Computed values

At the ωB97M-V//r2SCAN+rVV10 level, Zr(NMe2)4 adsorbed on bare hexagonal La2O3(0001) (molecular adsorption, coverage 0.83 nm⁻²) (remark: not checked against measurements) shows an E_ads (negative for stable adsorption) of -2.84 eV.
According to hybrid DFT (HSE06), Sn on Ga's site next to a vacancy of In in InGaZnO4 (P2/m) (with its cations ordered, on the In site with 6 O neighbours at a mean 2.19 Å, net spin 1 μB at charge -1 and 0 μB at charge -2) (remark: the same atoms are lower as another defect; such energies were too low in their lab check) has a classical (Franck-Condon) emission energy for radiative electron capture at charge -1 of 0.59 eV and a vertical photoionization energy for hole emission from charge state -1 of 2.43 eV.
According to ωB97M-V//r2SCAN+rVV10, the reaction O-Ni(dmamp)* + H2O → O-Ni(OH)* + Hdmamp (co-reactant's ligand exchange; following O-H* + Ni(dmamp)2 → O-Ni(dmamp)* + Hdmamp; the grafted Ni is bonded to one O and one OH of the surface; dmamp = 1-dimethylamino-2-methyl-2-propoxo) on α-cristobalite SiO2(101) terminated by 4.9 non-geminal single silanol groups per nm² (1.63 nm² surface cell) (remark: not checked against measurements; the reference surface isn't in its lowest form; the reference surface relaxed to a lower form) has a desorption energy of the volatile product of 1.46 eV.
At the DFT (PBEsol) level, Zn diffusion along the Σ13 (31-40)[0001] symmetric tilt grain boundary in hcp Ru (remark: the same calculation in r2SCAN missed its lab check) shows a total activation energy for diffusion along [0001] of 3.06 eV, a total activation energy for diffusion along [5-720] of 3.00 eV, an activation energy in the easiest direction minus the bulk value of -1.98 eV and a Qgb − Qv + E_seg (minimum over directions, E_seg < 0 for segregation) of -2.81 eV.
According to DFT (r2SCAN), Cl-substituted CdTe (F-43m, 3.12% Cl occupancy on the Te site, 4.5×10²⁰ cm⁻³) (neutral dopants in a periodic supercell, undoped r2SCAN+rVV10 lattice parameters) (remark: not checked against measurements) has a (EF − E_CBM)_SOC − (EF − E_CBM)_noSOC for the rigid-band pristine host with the same number of electrons of 0.006 eV.
At the PBEsol ΔSCF on r2SCAN+rVV10 geometries level, a Si atom (in C4H13N2Si; bonded to H and 2 N, and to O of the surface) of the adsorbed product of the step SiH(NMe2)3 → SiH(NMe2)2* + NMe2* on clean m-HfO2(-111) (0.76 nm⁻² coverage) (remark: not checked against measurements; the product may have lower forms) shows a core-level Si 2p3/2 binding-energy shift relative to Si bonded to H and 3 N in gaseous SiH(NMe2)3 of 1.31 eV.
According to HISS, an O substitutional on N (O_{N}) in AlN (aluminum nitride) (spin magnetic moments of 0 and 1 μB in charge states +1 and 0, respectively) (remark: one charge is never the lowest (negative U); from an extrapolated curve; such values missed their lab check) has a relaxation energy in charge state 0, from the equilibrium geometry of charge state +1 of 1.46 eV and a Huang–Rhys factor for lattice relaxation after the charge-state change +1 → 0, evaluated in charge state 0 of 24.
At the DFT (PBEsol) level, AlN with dual cation substitution by Zn (25%) and Ge (25%) in the layered-hexagonal (h-BN-type) phase, layers held planar (stress-free, Al24Zn12Ge12N48 SQS supercell, one configuration) (remark: the same calculation in HSE06 missed its lab check) shows a calculated E_gap (counting any defect levels) of 0.5 eV.
At the DFT (r2SCAN) level, Zr-doped wurtzite ZnO with Zr on 2.08% of cation sites and charge-compensating vacancies on 2.08% of cation sites (stress-free, Zn46ZrO48 SQS supercell, one configuration) (remark: not checked against measurements) shows a low-frequency dielectric constant for E ⊥ c, clamped cell of 8.95 and a static k value along c at fixed strain of 11.50.
At the RPBE//r2SCAN+rVV10 level, the reaction Sc(NMe3)* + NMe3(g) → Sc(NMe3)2* at a top Sc atom (originally bonded to 5 F) on ScF3(100) at its fivefold site (1.62 nm² cell) (remark: not checked against measurements; a state may be metastable; includes a rearrangement of the surface) shows a ligand uptake energy (negative = exothermic) of 2.22 eV.
At the harmonic transition-state theory on RPBE//rev-vdW-DF2 level, SiHCH2CHCH2(ads) → CH2CHCH2(ads) + SiH(ads) on NiSi(010) (Ni–Si termination, axis order b < a < c) shows a log10 kf(200 °C) in s⁻¹ of 3.4, a log10 kf(300 °C) in s⁻¹ of 5.1, a log10 kf(400 °C) in s⁻¹ of 6.3 and a log10 of the site-normalized backward rate constant in s⁻¹ at unit coverages, 300 °C of 5.0.
According to optB88-vdW//rev-vdW-DF2, Ti(N(CH3)2)3Cp adsorbed on Si-terminated C54-TiSi2(111) precovered with 7.7 CH3 per nm² (surface cell area 1.82 nm²) (remark: the same calculation in rev-vdW-DF2 missed its lab check on clean surfaces) has a formation energy referenced to the free CpTi(N(CH3)2)3 molecule of -0.90 eV.